Simulation summary

## BaO₃Tc (space group P6₃/mmc), (101̄2) surface plane
r²SCAN results
surface energy per unit area: 1.3 J/m2

## AsIn₂O₈V (space group Pmmn)
r²SCAN results
shear modulus: 45 GPa
Young's modulus E: 115 GPa

## Bi₂MgO₄ (space group C2/m)
r²SCAN results
shear modulus: 35 GPa
Young's modulus E: 87 GPa

## S₂₉Ta₁₄ (space group P1)
r2SCAN+rVV10 results
remark: the magnetic order is undecided
net spin moment: 0.0 μB/atom

## Cd₃Mg₂Se₄Te (space group I4̄m2)
r2SCAN+rVV10 results
net spin moment: 0.0 μB/atom

## CsF₇HfMg (space group Cmcm)
HSE results
calculated smallest valence-to-conduction band separation at the same k-point: 9.11 eV

## Al₇Nb₂Zn (space group Amm2)
r²SCAN results
crystallographic density Dx: 4.67 g/cm3
energy relative to competing phases: 100 meV/atom
atomization energy per atom: 4.23 eV per atom
DOS(EF): 0.48 per eV per atom

## Cs₂CuSe₄V (space group Fddd), Zn dopant on a Cu site (Zn_Cu)
r2SCAN+rVV10, against HSE06's band edges results
position of the defect's donor level below E_CBM: 1.14 eV
acceptor transition level relative to the valence band maximum: 1.58 eV
depth ΔE of the deepest defect level from the closer of Ec and Ev: 0.83 eV